First-principles data

DFT (r2SCAN) run on ThSbTe [P4/nmm] finished: density of states within about 0.2 eV of the Fermi level = 0.439 states/eV per atom
DFT-LDA run on L12 Zn3Ti [#221] finished: density of states within about 0.2 eV of the Fermi level = 0.771 states/eV per atom, mean Fermi velocity = 3.631 10⁵ m/s
DFT (PBEsol) run on InAgRbCsBr6 [#216], Mg dopant on an Ag site, 1 in 4 finished: substitution energy = -2.62 eV
PBE+D3(BJ) run on ordered WReS2Te1.5Se0.5 [#6] finished: calculated band gap = 0.00 eV